DFT results

Rb2KTeH (space group P4/mmm), +3% uniaxial strain along [100] by PBEsol -> frequency of the lowest Γ-point optical mode (negative values denote imaginary frequencies) 31.55 1/cm, orientationally averaged electronic relative permittivity ε_r,∞ 4.002, direction-averaged n(0) 2.001
ordered Sc0.25In0.5Al0.25N (space group R-3m, rhombohedral) by PET-OMAD-S (machine-learned potential) -> frequency of the lowest Γ-point optical mode (negative values denote imaginary frequencies) 96.22 1/cm, direction-averaged lattice contribution to the thermal conductivity at 300 K 6.879 W m-1 K-1, basal-plane (⊥ c) lattice thermal conductivity at T = 300 K 7.532 W m-1 K-1, lattice contribution to the c-axis thermal conductivity at 300 K 5.574 W m-1 K-1, Tr(κ_L)/3 at 300 K with zero isotopic mass variance 6.884 W m-1 K-1
MgCu2SiSeTe3 (space group Cm, monoclinic), +0.75% biaxial strain in the (001) plane by HISS -> frequency of the lowest Γ-point optical mode (negative values denote imaginary frequencies) 55.99 1/cm
MnPd5 (space group P-62m, hexagonal), +6.75% shear strain between [1-100] and [11-20] by LDA (remark: not the ground state) -> theoretical energy gap 0.00 eV
Ti2W (space group I4/mmm, tetragonal), -3% biaxial strain in the (001) plane by r²SCAN (remark: without LO-TO splitting) -> ω_max(Γ) 275 1/cm
RbLiCl2 (space group P4/nmm), +2.4% uniaxial strain along [001] by HSE06 -> theoretical E_g^dir 6.342 eV
SnGe5 (space group Imm2), +4.5% biaxial strain in the (010) plane, other dimensions held by GFN1-xTB (tight binding) -> E(ε) − E(0) 45.22 meV/atom, average in-plane stress (tensile positive) 5.528 GPa
TaZr4TiN6 (space group P4mm, tetragonal) by HSE06 (remark: doubtful: it includes the strain energy of another functional's geometry) -> formation energy per atom -1.66 eV per atom
Ga3Al3P5As (space group P3m1, trigonal) by r²SCAN -> reciprocal of the direction-averaged inverse hole effective mass 0.356 m₀
Na2Cd2SSe2 (space group C2/m, monoclinic) by PET-OMAD-S (machine-learned potential) -> frequency of the lowest Γ-point optical mode (negative values denote imaginary frequencies) 49.91 1/cm
K3InCl6 (space group R-3, rhombohedral) by r²SCAN (remark: doubtful) -> reciprocal of the direction-averaged inverse hole effective mass 5.263 m₀
NbZrCGe (space group P-6m2, hexagonal) by rev-vdW-DF2 -> theoretical energy gap 0.00 eV
GaB2As3 (space group P3m1, trigonal), on the lattice of GaB2P3 by SCAN -> density of states within about 0.2 eV of the Fermi energy 0.070 states/eV per atom
LaNiZnSi (space group R3m, rhombohedral) by HSE06 -> density of states within about 0.2 eV of the Fermi energy 0.467 states/eV per atom, avg. Fermi velocity v_F 4.962 10⁵ m/s
Hf4S2Se5Te (space group P3m1) by rVV10 -> density of states within about 0.4 eV of the Fermi energy 0.203 states/eV per atom, Voigt–Reuss–Hill shear modulus 22.48 GPa, Young's modulus (Voigt–Reuss–Hill average) 55.69 GPa, C11 109.8 GPa, C12 23.13 GPa, C13 11.54 GPa
LiPd2Au9 (space group P-3m1, trigonal) by MACE-MPA-0 (machine-learned potential) -> formation energy per atom -0.17 eV per atom